1. Ni2Be5Ge (R-3m): a learned potential, harmonic, on a structure that the potential relaxed and DFT didn't lowest zone-center optical phonon frequency (MLIP, imaginary shown as negative) 143 1/cm, highest zone-centre mode wavenumber from an ML force field neglecting LO/TO splitting 583 1/cm, lowest cell-doubling zone-boundary phonon frequency (MLIP, imaginary modes shown as negative) 46 1/cm, frequency of the most unstable phonon mode with a machine-learned interatomic potential (negative, or 0 if all modes are stable) 0 1/cm, maximum phonon frequency (machine-learning potential) 599 1/cm, MLIP-predicted mean phonon wavenumber 326 1/cm
2. AuPd2Y (P4/mmm): r²SCAN+rVV10 volume 17.6 A^3/atom
3. Tm2TeS2 (Immm): r²SCAN+rVV10 enthalpy of formation -2.15 eV atom⁻¹
4. KAsP2O7 (P-1): r²SCAN calculated density 3.21 g/cm^3, formation energy ΔEcp relative to the most competing phases 14 meV atom⁻¹, cohesive energy per atom 4.88 eV atom⁻¹
5. Zn(OH)2·H2O (P1): r²SCAN shear elastic modulus 13 GPa, tensile modulus 33 GPa
6. CuAl3Se (R-3m): PBEsol calculated density 3.91 g/cm^3, formation energy ΔEcp relative to the most competing phases 108 meV atom⁻¹, electronic DOS g(EF) 0.24 per eV per atom
7. ZnPd2 (I4/mmm), (103) surface: LDA E_surf 1.73 J m⁻²
8. MoBO3 (C2/c): r²SCAN+U calculated density 5.64 g/cm^3, formation energy ΔEcp relative to the most competing phases 119 meV atom⁻¹